First-principles data

## reaction Mo(CH2CHCH2)Cp(CO)2* + H* → MoCp(CO)2* + CH3CHCH2* on Mo(321)
optB88-vdW//rev-vdW-DF2 results
remark: the same calculation in rev-vdW-DF2 missed its lab check; an adsorbate's ring lies on the surface, and has nearly left its metal; the saddle is only one stage's, and another may be higher; the barrier may be far too high, as the path may not begin at the reactant's lowest pose; DFT didn't follow the whole path
activation barrier from the separately adsorbed reactants: 1.22 eV